First-principles data

We ran r²SCAN+rVV10 on the reaction GaH(g) + H* → GaH2* (insertion in a surface bond) at a surface In atom on H-covered (0001) surface of InN (H coverage of 3/4 monolayer, surface supercell of 1.30 nm²) and found that its Bader charge of reacting In (TS) is 1.41 e, its Bader charge of reacting H (TS) is -0.38 e and its Bader charge of reacting Ga (TS) is 1.06 e.